Computed values

amorphous HfO₂ surface bearing 6.7 OH groups per nm², reaction O-H* + GeCl4 → O-GeCl3* + HCl, 1.19 nm² cell
functional: ωB97M-V//r2SCAN+rVV10
remark: r2SCAN+rVV10 missed its lab check on barriers; a higher saddle may lie on the way; one patch of a glass that a learned potential made; the saddle may be that of another motion
E_a from the adsorbed state: 0.57 eV
apparent barrier (transition state vs. separated reactants): -0.75 eV

bare Ru(0001), reaction Ir(MeCp)(chd) → C12H14Ir* + H* (by C-H scission; Ir(MeCp)(chd) = (1,3-cyclohexadiene)(methylcyclopentadienyl)iridium), 1.01 nm² cell
functional: RPBE//r2SCAN+rVV10
remark: r2SCAN+rVV10 missed its lab check on barriers; a higher saddle may lie on the way; crowded by its periodic images; the adsorbed molecule has a nearly broken bond
E_a from the adsorbed state: 0.50 eV

bare TiN(100), reaction SiC3H9* + Cl* → SiC2H6Cl* + CH3* at a full inhibitor layer of chlorotrimethylsilane (bound by SiMe3Cl → SiC3H9* + Cl*; 2.2 per nm²), 1.78 nm² cell
functional: rev-vdW-DF2//r2SCAN+rVV10
remark: r2SCAN+rVV10 missed its lab check on layers' densities and losses
activation energy (E_act): 0.98 eV

hydroxylated monoclinic ZrO2(-111), with 4.5 bridging OH per nm², carrying the product of O-H* + Ru(dmpd)2 → O-Ru(dmpd)* + Hdmpd, reaction Ru(dmpd)* + H2 → RuH(dmpd)* + H* (with that H on an atom that held the fragment), 1.33 nm² cell
functional: ωB97M-V//r2SCAN+rVV10
remark: not checked against measurements; includes a rearrangement of the surface; the precursor's own reaction is doubtful
E_a from the adsorbed state: 0.84 eV

GaN(0001) with 3/4 ML OH and 1/4 ML H₂O on the top-layer Ga atoms, reaction MoF6 → MoF5* + F*, 1.05 nm² cell
functional: ωB97M-V//r2SCAN+rVV10
remark: r2SCAN+rVV10 missed its lab check on barriers; includes a surface proton's move; other bonds change too; the polar slab has an unscreened field; the saddle may be that of another motion; the slab has a lower form
E_a from the adsorbed state: 1.26 eV

disordered RuO2 layer on Ru(0001), with 3.8 OH per nm² (a model of ruthenium's native oxide), reaction C2H3O2* + H2O → AcOH + OH* at a full inhibitor layer of acetic acid (bound by AcOH + OH* → C2H3O2* + H2O; 3.8 per nm²), 1.57 nm² cell
functional: RPBE//r2SCAN+rVV10
remark: r2SCAN+rVV10 missed its lab check on layers' densities and losses; its electronic state is in doubt; one patch of a glass that a learned potential made; other bonds change too
E_a from the adsorbed state: 1.22 eV
apparent barrier (transition state vs. separated reactants): 0.90 eV
net reaction energy with reactants and products at infinite separation: 0.27 eV

hydrogen-passivated Si₀.₅Ge₀.₅(100)-(2×1) surface with a single H on every dimer atom, reaction Si-H* + MoOCl4 → Si-Cl* + MoHOCl3, 1.22 nm² cell
functional: r2SCAN+rVV10
remark: this method missed its lab check on barriers; a higher saddle may lie on the way; a lower path may exist; an electron probably moves on adsorption; one random arrangement of the alloy
E_a from the adsorbed state: 0.86 eV

amorphous MoO3 with 4.1 OH per nm² (a model of molybdenum's native oxide), reaction O-H* + Ru(EtCp)(dmpd) → O-Ru(EtCp)* + Hdmpd (Ru(EtCp)(dmpd) = (2,4-dimethylpentadienyl)(ethylcyclopentadienyl)ruthenium), 1.46 nm² cell
functional: HSE06-D3(BJ)//r2SCAN+rVV10
remark: r2SCAN+rVV10 missed its lab check on barriers; an electron probably moves on adsorption; from a constrained structure, not a true saddle; its electronic state is in doubt; one patch of a glass that a learned potential made; the adsorbed molecule is an ion
E_a from the adsorbed state: 1.94 eV

methylated amorphous SiO₂ with 2.8 Si-CH₃/nm² and 1.4 OH/nm² (model of SiOCH), reaction O-H* + Si(NCO)4 → O-Si(NCO)3* + HNCO, 1.45 nm² cell
functional: HSE06-D3(BJ)//r2SCAN+rVV10
remark: r2SCAN+rVV10 missed its lab check on barriers; one patch of a glass that a learned potential made; the slab may have a lower form
E_a from the adsorbed state: 1.42 eV
apparent barrier (transition state vs. separated reactants): 0.47 eV

amorphous WO3 with 4.1 OH per nm² (a model of tungsten's native oxide), carrying the product of O-H* + MoCp2H2 → O-MoH2(C5H5)* + CpH, reaction MoH2(C5H5)* + H2 → MoH3(C5H5)* + H* (with that H on an atom that held the fragment), 1.46 nm² cell
functional: r2SCAN+rVV10
remark: not checked against measurements; a higher saddle may lie on the way; an unconfirmed saddle; one patch of a glass that a learned potential made
E_a from the adsorbed state: 0.77 eV
apparent barrier (transition state vs. separated reactants): 0.66 eV

H-passivated 4H-SiC(0001) with one H atom per top-layer Si, reaction Si-H* + Hf(NEtMe)4 → Si-NEtMe* + HfH(NEtMe)3 (Hf(NEtMe)4 = tetrakis(ethylmethylamido)hafnium), 1.56 nm² cell
functional: HSE06-D3(BJ)//r2SCAN+rVV10
remark: r2SCAN+rVV10 missed its lab check on barriers; a lower path may exist; on the hexagonally stacked one of this polytype's two terraces
E_a from the adsorbed state: 2.42 eV
apparent barrier (transition state vs. separated reactants): 1.57 eV

amorphous Al₂O₃ surface bearing 7.2 OH groups per nm², reaction O-H* + SiHCl3 → O-SiCl3* + H2, 1.11 nm² cell
functional: HSE06-D3(BJ)//r2SCAN+rVV10
remark: r2SCAN+rVV10 missed its lab check on barriers; a higher saddle may lie on the way; includes a surface proton's move; one patch of a glass that a learned potential made; other bonds change too; the slab has a lower form
E_a from the adsorbed state: 0.77 eV